- Ge2SbGaTe5 (P3m1), Bi substituting for Sb, 1 in 4: MACE-MPA-0 (machine-learned potential) (remark: doubtful: it includes the strain energy of another functional's geometry) substitution energy -0.21 eV